the reaction MoH2(cyclo[CCHCHCHCH])(Cp)* → MoH2(Cp)* + cyclo[CCHCHCHCH]* on Mo/N-terminated β-Mo2N(001) was studied in rev-vdW-DF2 (remark: this method missed its lab check; an adsorbate's ring lies on the surface, and has nearly left its metal), where its activation barrier relative to the adsorbed reactant equals 0.21 eV.